Simulation summary

With r2SCAN meta-GGA, we obtain for an O atom (bonded to 1 In and 2 Ga; 2.69 Å from the defect) at an O vacancy holding one H (charge +1; as H on metal; the missing O was bonded to 2 In, 1 Ga and 1 Zn; nearest metals Ga at 1.8 Å, Zn at 2.3 Å, In at 2.6 Å, In at 2.9 Å and In at 3.1 Å) in amorphous mixed oxide of indium, gallium and zinc in the atomic proportions 3:1:1 (remark: not checked against measurements; a learned potential made the glass; without the cell's charged background, about 0.2 eV higher per unit of positive charge; with the core hole its sign may differ) an O 1s binding energy shift in the initial-state approximation, relative to the O mean in the pristine film of -0.07 eV and an initial-state contribution to the O 1s binding energy shift, referenced to the same atom with no defect present of 0.08 eV.
With harmonic transition-state theory on RPBE//rev-vdW-DF2, we obtain for the surface step RhCl(CO)2* + Al* → Rh(CO)2* + AlCl* on the (111) face of rhodium (remark: a ligand is bound by another atom than usual; the saddle is only one stage's, and another may be higher; DFT didn't follow the whole path) a log10 kb (s⁻¹ per site, unit coverages) at 300 °C of 1.5.
Calculations on one H2 molecule in amorphous GeO2 (at one cell's bottleneck, in a ring of 7 Ge and 7 O atoms, centred 2.31 Å from the nearest atom of the undisturbed glass, closest contact H to O 2.49 Å) with r2SCAN+rVV10 (remark: a learned potential made the glass; one of the path's saddles is unconfirmed, so the barrier may be too low) yield a site-to-site jump distance across the barrier of 5.7 angstrom, a largest net host-atom displacement for the hop across the barrier of 0.0 angstrom, a hopping barrier for that one jump from its shallower minimum, using coarser settings of 0.23 eV and a single-jump Ea from the more stable side (coarser settings) of 0.24 eV.
Calculations on the etch step (*O)2SiF2 + H2O(g) → (*O)SiF2(OH) + *OH (H2O breaking the Si-O back bond; once the site has reacted with 1 HF) on NH2-terminated α-cristobalite SiO2(101) at 4.9 NH2 nm⁻² (1.63 nm² cell) with HSE06-D3(BJ)//r2SCAN+rVV10 (remark: r2SCAN+rVV10 missed its lab check on barriers; the surface is metastable, as it has a lower form) yield a ΔE‡ relative to the adsorbed reactants of 1.37 eV, a TS energy relative to isolated reactants of 0.93 eV and a reverse barrier of 0.79 eV.
Calculations on HF2⁻-induced splitting of the Hf–N bond in the oxidized hafnium nitride surface model HfF3-NH2 under aqueous conditions (3 further explicit waters, etchant at 1 mol/L, a path on which the metal first binds the new group) with ωB97M-V/SMD//B3LYP-D4 (remark: this method missed its lab check; includes the metal's uptake of water; the metal may hold too few waters) yield a Gibbs free energy change from the separated reactants to the product complex at 25 °C of -232.1 kJ mol⁻¹.
With ωB97M-V//r2SCAN+rVV10, we obtain for the reaction Zr* + 4 F* + 4 CH3COOH(g) → Zr(CH3COO)4(g) + 4 HF(g) at the added Zr atom (originally bonded to 6 F) on β-ZrF4(100) bearing one additional ZrF4 unit (1.54 nm² cell) (remark: r2SCAN+rVV10 missed its lab check on which materials etch) a ΔE_rxn per atom removed (overall reaction) of 2.37 eV.
With HSE06 hybrid DFT, we obtain for Al on Zr's site next to La on Zr's site in HfZrO4 (space group Pc) (polar orthorhombic phase, Hf and Zr in alternate (001) planes, charge -1, spin 1/2, about C1 symmetry, nucleus: Al with 4 O at 1.82 to 1.87 Å, part of the defect, 2.82 Å from the atom with the most spin) (remark: this charge is never the stable one; the isotropic part lacks core polarization) a smallest-magnitude principal value of the ²⁷Al hyperfine tensor of -10.3 MHz, an intermediate-magnitude principal value of the ²⁷Al hyperfine tensor of -12.5 MHz and a ²⁷Al principal hyperfine constant Aii (largest in magnitude) of -12.8 MHz.
With r2SCAN on HSE06 geometries, we obtain for Sc on Si's site next to Sc on Si's site in 4H-SiC (space group P63mc) (4H polytype, charge -1, spin 1/2, on the quasi-cubic site of Si and the quasi-cubic site of Si, about C1 symmetry, nucleus: Si with 4 C at 1.81 to 1.89 Å, 1.81 Å from the atom with the most spin, mean of 2 alike) a net spin within the atom's Voronoi cell of -0.001 electrons.
Calculations on the complex formed by a Ga vacancy and Ga-site Fe in wurtzite gallium nitride (space group #186) (net spin 3 μB at charge +1 and 2 μB at charge 0) with r2SCAN meta-GGA (remark: the spin is unsure; may be a broken-symmetry spin state; such values missed their lab check) yield a FWHM at 0 K of the luminescence from electron capture by a centre of charge +1 of 0.31 eV.
Calculations on solid Zr(C12H28N2Si2)2 (C12H28N2Si2 has SMILES C[Si](C)(C)[N-]C1CCCCC1[N-][Si](C)(C)C) (molecular crystal, space group P31, 3 formula units per primitive cell) with rev-vdW-DF2 yield a ρ of 1.192 g/cm³, a lattice constant a of 10.252 Å and a lattice constant c of 27.753 Å.
With LAK on r2SCAN geometries, we obtain for a Ga atom (with a share of the trapped electrons; neighbours O at 1.89, 1.89 and 1.94 Å; nearest metal In at 2.81 Å; 1.58 Å from the defect) at an O vacancy with one H 2.5 Å away (charge -1; as H on metal; the missing O was bonded to 3 In and 1 Ga; the metals nearest to the vacant site are Ga at 1.6 Å, In at 2.1 Å, In at 2.2 Å, In at 2.4 Å and In at 3.6 Å) in amorphous mixed oxide of indium, gallium and zinc in the atomic proportions 10:1:1 (remark: such values missed their lab check; a learned potential made the glass; the structure isn't a minimum in HSE06; metals trap two of the electrons, and in HSE06 such forms are almost never as stable as charge +1; the sign means little, as η is near 1) a C_Q (e²qQ/h) of ⁷¹Ga of -18.2 MHz and an electric field gradient asymmetry parameter of 0.84.
Calculations on Dy-site Sc in bixbyite dysprosium oxide (on the 8a site with 6 O neighbours at a mean 2.28 Å, with chemical potentials relative to the elements of 0 eV for Sc and 0 eV for Dy) with r2SCAN with HSE06 band edges (remark: the guest's 4f shell is frozen; not checked against measurements) yield an energy of formation for net charge 0 with the electron chemical potential at the VBM of 0.14 eV, an energy of formation for net charge -2 with the electron chemical potential at the VBM of 11.50 eV and a defect formation enthalpy with the Fermi energy at midgap of 0.14 eV.
With PBEsol on r2SCAN+rVV10 geometries, we obtain for a free-standing (-111) film of 6 cation layers cut from monoclinic (P21/c) HfO2 (with 2 H2O taken up on each face, doped with 1 Ti for Hf per 44 Å² cell, dopants in the second cation layer) (remark: the same calculation in r2SCAN+rVV10 missed its lab check) a segregation energy relative to the slab center (negative = favorable) of -0.004 eV per Ti.
Calculations on the close-packed B-type step (triangular microfacet) on the Ti-terminated (111) surface of TiN (titanium nitride) (space group #225) (unreconstructed, one layer high, from the vicinal (332) surface with terraces 13.8 Å wide, second lowest-energy edge termination in PBEsol at midway chemical potentials, whose least coordinated atom is Ti with 2 neighbours, with 0.33 fewer N atoms per period than the crystal and its terraces would have) with LDA on rescaled PBEsol geometries (remark: the same calculation in r2SCAN+rVV10 missed its lab check; the unreconstructed terrace may be unstable against steps) yield an E_step per period (μ halfway between the pure-element limits) of 942 meV, a step energy per unit length at chemical potentials midway between the pure-element limits of 318.6 meV/Å, an E_step per period (Ti-rich, μ_Ti = μ of pure Ti) of 216 meV and an E_step per period (N-rich, μ_N = μ of pure N) of 1668 meV.
With HSE06-D3(BJ)//r2SCAN+rVV10 with a ωB97M-V cluster correction, we obtain for the etch step (*Si)3SiCl + H2O(g) → (*Si)2SiCl(OH) + *SiH (H2O breaking the Si-Si back bond) on Si(111), with one Cl on each top Si atom (1.15 nm² cell) (remark: not checked against measurements) an adsorption energy E_ads before reaction (negative = exothermic) of -0.10 eV and a product energy relative to the separated reactants of 0.36 eV.
With PBEsol on r2SCAN geometries, we obtain for the recoil ejection of SO2 from the surface of monolayer of MoS2, then modified (S replaced by 2 O: 2.9 per nm²) (kick along the outward normal to the group SO2 as a whole with ligands that it shared with its neighbours, which has 1 S-O and 1 O-Mo bonds to the surface and whose S lies 0.87 Å below the highest atom, 1.40 nm² cell at 0 K) (remark: not checked against measurements) an unrelaxed binding energy of SO2 (cost of removal as a neutral unit, all atoms fixed) of 3.06 eV.
With PBEsol ΔSCF on r2SCAN geometries, we obtain for Ti-site Os in rutile titanium dioxide (space group #136) (charge +4, atom: Ti with 6 O at 1.87 to 2.13 Å, 3.7 Å from the defect) (remark: such values missed their lab check, which had only other elements) a Ti 2p BE shift vs. pristine crystal of -0.11 eV.
Calculations on an isolated 2.39 nm thick (110) slab of ScAl (space group #221) (10 atomic layers) with r2SCAN meta-GGA (remark: this method missed its lab check on elements' work functions) yield a work function of 3.63 eV.
Calculations on near-interface oxygen vacancy in a-La2O3/a-SiO2 (4.9 Å into the amorphous La2O3 from interface 1, at a site bonded to 4 La) with TASK (remark: one site in one model; includes a wider rearrangement of the stack; not converged with the cell's size; a lower structure may be missing; the same calculation in HSE06 missed its lab check) yield a thermodynamic charge-state transition energy (+2/+1) measured from the valence band top of amorphous La2O3 of 3.50 eV.
Calculations on the band of the symmetric C-H stretch of CH3 bonded to C (2 modes per cell) at the reacting site before the step N-Hf(NH2)(NEtMe)2* + NH3 → N-Hf(NH2)2(NEtMe)* + HNEtMe (earlier: Hf(NEtMe)4 binds at N-H and loses NEtMe as HNEtMe, then NH3 replaces the grafted group's NEtMe with NH2, releasing HNEtMe) on β-Si3N4(0001) with 6.0 NH2/nm² and 6.0 NH/nm² (1.5 nm² cell) with rev-vdW-DF2 yield an average length of the bonds undergoing the stretching vibration of 1.103 angstrom.
With r2SCAN with HSE06 band edges, we obtain for Be-site W in bromellite (beryllium oxide) (remark: spin-orbit coupling matters here, and is left out; less sure for a partly filled d or f shell; an unsure finite-size correction; the host's gap may be too narrow) a (2-/3-) charge transition level above the VBM of 8.46 eV, a (2-/3-) charge transition level below the CBM of 1.11 eV, a (3-/4-) charge transition level above the VBM of 8.84 eV and a (3-/4-) charge transition level below the CBM of 0.73 eV.
Calculations on the cleavage of the Si–Si bond in the Si cluster model SiF3-SiH2OH by HF in water (3 further explicit waters, etchant at 1 mol/L, associative path) with ωB97M-V/C-PCM//B3LYP-D4 (remark: this method missed its lab check) yield a Gibbs energy change ΔG for forming the prereaction complex from the separated reactants at 25 °C of 24.5 kJ mol⁻¹, a Gibbs energy of the first transition state relative to the separated reactants (Si-F forms, Si-O forms and H transfer, 25 °C) of 58.0 kJ/mol, a Gibbs free energy of the intermediate (adduct) relative to the separated reactants at 25 °C of 44.7 kJ mol⁻¹, a Gibbs free energy of TS2 (Si–Si cleavage with 3 H transfers) relative to the separated reactants at 25 °C of 91.6 kJ mol⁻¹ and a Gibbs free energy change from the separated reactants to the product complex at 25 °C of -114.6 kJ mol⁻¹.
Calculations on Zr at the (11-21)[1-100] symmetric tilt grain boundary of hcp Ru (substituting on the most open Ru site, one solute atom per 0.84 nm²) with r2SCAN meta-GGA (remark: this method missed its lab check) yield a solute segregation energy, referenced to a substitutional site in bulk Ru (negative values favour segregation) of -0.54 eV.
Calculations on MgZnO2 (Pmc21) with 12.5% of the Zn sites occupied by W (2.6×10²¹ cm⁻³) (ordered alloy, periodic array of neutral dopants, at the undoped r2SCAN lattice, site symmetry m, no spin-orbit coupling) with TASK on r2SCAN geometries (remark: not checked against measurements; the host is distorted throughout the cell; another form is close in energy, and other methods may prefer it; the valence band edge is ill-defined) yield a calculated centre of gravity of the minority-spin impurity band in the band gap above the top of the valence band of 1.80 eV, a calculated low-energy edge of the spin-minority impurity band (IB) in the forbidden gap, measured from the VB top of 1.38 eV, a calculated upper limit of the minority-spin band of impurity gap states above the valence-band maximum (VBM) of 1.98 eV, a percentage occupancy of the spin-down (minority) impurity band in the gap of 100 %, a degree of localisation on W of the minority-spin impurity band in the gap of 2 % and a proportion of the impurity-induced minority-spin gap states on the tungsten atom's nearest neighbours of 2 %.